formula & space group & theory & remark & result \\
\hline
MgNa₂Se₄Zr & P2/m & r2SCAN & - & average electron effective mass 0.59 mₑ \\
CuInTiTe3 & P21/m & r²SCAN+rVV10 & - & solar absorptance of an opaque sample 54 %; daylight transmission at 10 nm thickness 28 %; spectral width of the indefinite-permittivity range 0.00 eV; avg. Im ε_inter for λ from 800 to 2500 nm 15 \\
Ti3Ru4Al & I4/mmm & r2SCAN & - & average Bader volume of Ti 9.0 Å^3; average Bader volume of Ru 20.0 Å^3; average Bader volume of Al 6.0 Å^3 \\
Y3IrAu2In3 & P-62m & r2SCAN & - & average volume per atom 22.3 Å3/atom \\
CaPd₄Sb₃Sr₂ & P4̄m2 & r2SCAN & - & average Bader volume of Sr 20.1 Å^3; average Bader volume of Ca 13.9 Å^3; average Bader volume of Pd 24.8 Å^3; average Bader volume of Sb 28.7 Å^3 \\
K₂NdS₄Tm & P2/m & r²SCAN+rVV10 shifted to the HSE06 gap & 4f levels left out & photon energy hν at the 1 per micron onset of direct absorption 3.63 eV; calculated E_onset − E_g 0.50 eV; photon energy hν at the 10 per micron onset of direct absorption 3.84 eV; absorption coefficient at 589 nm from direct transitions 0.00 per μm; theoretical maximum power conversion efficiency of a 0.5 μm thick solar cell from direct absorption 1.1 % \\
Cl₈PbRb₆ & R3̄ & r²SCAN+rVV10 & - & average Bader volume of Rb 27.4 Å^3; average Bader volume of Pb 23.6 Å^3; average Bader volume of Cl 35.6 Å^3 \\
NO₂Zr₆ & Pnnm & r2SCAN & - & G-modulus 104 GPa; Young modulus 259 GPa; Poisson's coefficient ν 0.24; ρ 6.84 g/cc; B 168 GPa; A_U 0.02 \\